[Boltzmann transport at a constant relaxation time (r2SCAN's bands fitted to HSE06's, with spin-orbit coupling)] Sr3P4 (space group Fdd2, No. 43), temperature: 600, bands: hse06, doping: 19: Seebeck coefficient at 600 K and a hole concentration of 10¹⁹ cm⁻³ in the constant relaxation time approximation = 539 uV/K, hole conductivity effective mass at 600 K and a carrier concentration of 10¹⁹ cm⁻³ = 2.09 m_e, Fermi surface complexity factor at a hole concentration of 10¹⁹ cm⁻³ and 600 K = 2.0, p-type PF_max (600 K, τ = 10 fs) = 26.5 μW/(cm K²), maximum p-type power factor along the best axis at 600 K (τ = 10 fs) = 36.9 μW/(cm K²), peak σS² along the most favourable axis relative to σS² along the least favourable axis at equal p-type doping (600 K) = 2.0
[Boltzmann transport at a constant relaxation time (r2SCAN's bands fitted to HSE06's, with spin-orbit coupling)] InTe (space group P6_3/mmc, No. 194), temperature: 600, bands: hse06, doping: 19: Seebeck coefficient at 600 K and a hole concentration of 10¹⁹ cm⁻³ in the constant relaxation time approximation = 261 uV/K, hole conductivity effective mass at 600 K and a carrier concentration of 10¹⁹ cm⁻³ = 0.28 m_e, Fermi surface complexity factor at a hole concentration of 10¹⁹ cm⁻³ and 600 K = 1.6, p-type PF_max (600 K, τ = 10 fs) = 9.2 μW/(cm K²), maximum p-type power factor along the best axis at 600 K (τ = 10 fs) = 18.6 μW/(cm K²), peak σS² along the most favourable axis relative to σS² along the least favourable axis at equal p-type doping (600 K) = 4.2
[Boltzmann transport at a constant relaxation time (r2SCAN's bands fitted to HSE06's, with spin-orbit coupling)] ordered Sr0.5Ca0.5O2 (space group C2, No. 5), temperature: 600, bands: hse06, doping: 19: Seebeck coefficient at 600 K and a hole concentration of 10¹⁹ cm⁻³ in the constant relaxation time approximation = 527 uV/K, hole conductivity effective mass at 600 K and a carrier concentration of 10¹⁹ cm⁻³ = 2.73 m_e, Fermi surface complexity factor at a hole concentration of 10¹⁹ cm⁻³ and 600 K = 1.2, p-type PF_max (600 K, τ = 10 fs) = 24.9 μW/(cm K²), maximum p-type power factor along the best axis at 600 K (τ = 10 fs) = 43.1 μW/(cm K²), peak σS² along the most favourable axis relative to σS² along the least favourable axis at equal p-type doping (600 K) = 3.1
[Boltzmann transport at a constant relaxation time (r2SCAN's bands fitted to HSE06's, with spin-orbit coupling)] ordered ZnSe0.75S0.25 (space group I-42m, No. 121), temperature: 600, bands: hse06, doping: 19: Seebeck coefficient at 600 K and a hole concentration of 10¹⁹ cm⁻³ in the constant relaxation time approximation = 412 uV/K, hole conductivity effective mass at 600 K and a carrier concentration of 10¹⁹ cm⁻³ = 0.76 m_e, Fermi surface complexity factor at a hole concentration of 10¹⁹ cm⁻³ and 600 K = 2.1, p-type PF_max (600 K, τ = 10 fs) = 27.2 μW/(cm K²), maximum p-type power factor along the best axis at 600 K (τ = 10 fs) = 27.4 μW/(cm K²), peak σS² along the most favourable axis relative to σS² along the least favourable axis at equal p-type doping (600 K) = 1.0
[Boltzmann transport at a constant relaxation time (r2SCAN's bands fitted to HSE06's, with spin-orbit coupling)] zinc-blende GeSi (space group F-43m), temperature: 600, bands: hse06, doping: 19: Seebeck coefficient at 600 K and a hole concentration of 10¹⁹ cm⁻³ in the constant relaxation time approximation = 353 uV/K, hole conductivity effective mass at 600 K and a carrier concentration of 10¹⁹ cm⁻³ = 0.34 m_e, Fermi surface complexity factor at a hole concentration of 10¹⁹ cm⁻³ and 600 K = 3.5, p-type PF_max (600 K, τ = 10 fs) = 33.0 μW/(cm K²), maximum p-type power factor along the best axis at 600 K (τ = 10 fs) = 33.0 μW/(cm K²), peak σS² along the most favourable axis relative to σS² along the least favourable axis at equal p-type doping (600 K) = 1.0
[Boltzmann transport at a constant relaxation time (r2SCAN's bands fitted to HSE06's, with spin-orbit coupling)] Ag2CdSnS4 (space group Pmn21), temperature: 600, bands: hse06, doping: 19: Seebeck coefficient at 600 K and a hole concentration of 10¹⁹ cm⁻³ in the constant relaxation time approximation = 418 uV/K, hole conductivity effective mass at 600 K and a carrier concentration of 10¹⁹ cm⁻³ = 1.11 m_e, Fermi surface complexity factor at a hole concentration of 10¹⁹ cm⁻³ and 600 K = 1.2, p-type PF_max (600 K, τ = 10 fs) = 24.3 μW/(cm K²), maximum p-type power factor along the best axis at 600 K (τ = 10 fs) = 39.1 μW/(cm K²), peak σS² along the most favourable axis relative to σS² along the least favourable axis at equal p-type doping (600 K) = 2.9